## ScMoBe4 (space group P63/mmc)
r²SCAN results
bulk modulus B: 127 GPa

## CdSb4Te4 (space group P-3m1)
r²SCAN+rVV10 results
bulk modulus B: 33 GPa

## Ho8Ir24B5 (space group Pm-3m)
r²SCAN results
bulk modulus B: 244 GPa

## CdMn2UO6 (space group R3)
r²SCAN+U+rVV10 results
bulk modulus B: 133 GPa

## ScGe (space group Cmcm)
r²SCAN results
bulk modulus B: 97 GPa

## PtHg (space group P6/mmm)
r²SCAN results
bulk modulus B: 132 GPa

## Mn2Rh3O7(OH) (space group P21/m)
r²SCAN results
bulk modulus B: 193 GPa

## Mn2GeSi (space group P21)
r²SCAN results
bulk modulus B: 143 GPa